Calculated properties

According to r2SCAN, the (11-1) NiCu4Al5 surface in C2/m, monoclinic (spin-restricted) has a surface energy of 1.66 J/m2.
According to r2SCAN, the (101) GdLu3O6 surface in Ibca, orthorhombic has a surface energy of 1.39 J/m2.
According to PBEsol, the (111) PbTe2 surface in I4/mcm, tetragonal has a surface energy of 0.29 J/m2.
According to r2SCAN, the (100) Cs16SrHg7I8Br24 surface in Cm, monoclinic has a surface energy of 0.10 J/m2.